{"compound": "MoTaSi", "space_group": "#46", "system": "(010) facet, t_film = 9.0 Å", "method": "r2SCAN", "density of states within about 0.2 eV of the Fermi level [states/eV per atom]": 0.896}
{"compound": "AlGa4N3P2", "space_group": "#5", "method": "PET-OMat-S (machine-learned potential)", "elastic Debye temperature [K]": 538.3}
{"compound": "GaAuTe3", "space_group": "#2", "system": "(010) facet, t_film = 19.2 Å", "method": "HSE06", "remark": "doubtful: it includes the strain energy of another functional's geometry", "surface energy [J/m²]": 0.12}
{"compound": "PtSn4-type Sn4Ir", "system": "(010) facet, t_film = 23.0 Å", "method": "PBEsol", "remark": "doubtful", "density of states within about 0.2 eV of the Fermi level [states/eV per atom]": 0.431}
{"compound": "Al3Ru6Ta2Ti", "space_group": "#164", "system": "neutral Ru-site vacancy (V_Ru) (next to 4 Al, 1 Ta and 3 Ti), 36-atom supercell, referenced to the pure elements", "method": "SG4", "remark": "doubtful: it includes the strain energy of another functional's geometry", "formation energy [eV]": 2.95}
{"compound": "AuZr", "space_group": "#123", "system": "Li incorporated on the Au sublattice (Li_Au), site fraction 1/16", "method": "HSE06", "substitution energy [eV]": 1.09}
{"compound": "Nb2SiSSe", "space_group": "P3m1", "method": "LDA", "density of states within about 0.4 eV of the Fermi level [states/eV per atom]": 0.456}
{"compound": "BiIn2Ba3Sb3", "space_group": "#8", "method": "r2SCAN", "mean distance from Bi to its 3 nearest neighbours [Å]": 3.260, "mean distance from Sb to its 3 nearest neighbours [Å]": 3.061}